Calculated properties

| Crystal | System | Functional | Remark | net Bader charge of the oxygen atom in the ground state [e] | Q_Bader of O (final state, incl. core-hole charge) [e] | Change in adsorbate Bader electron population from the ground state to the core-hole state (overestimates electron transfer) |
|---|---|---|---|---|---|---|
| TMS-functionalized α-cristobalite SiO₂(101) with 2.4 O-TMS and 2.4 OH per nm² | O atom (in a molecule with no bond to the surface; bonded to H and C; donating an H bond to O) of intact adsorbed acetic acid, θ = 0.61 nm⁻² | r2SCAN on r2SCAN+rVV10 geometries | one of several forms of this termination; at best metastable, as a reacted form is lower | -1.25 | -0.77 | 0.11 |